amorphous InGaZnO4, Ga atom (bonded to 5 O; 3.29 Å from the defect) at interstitial H (charge +1; as a hydroxyl; nearest metals Zn at 2.2 Å, Zn at 2.4 Å, Zn at 2.7 Å, In at 2.7 Å and In at 2.9 Å) / r²SCAN (remark: such values missed their lab check; a learned potential made the glass) / ⁷¹Ga quadrupole coupling C_Q (eQV_zz/h): 13.8 MHz / EFG tensor asymmetry: 0.49